Calculated properties

HSE06 gives Ga2ScAlO6 (space group P1) (remark: doubtful: it includes the strain energy of another functional's geometry) a ΔH_mix relative to GaAlO₃ (Cm) and GaScO₃ (Cm) of 3.167 meV atom⁻¹.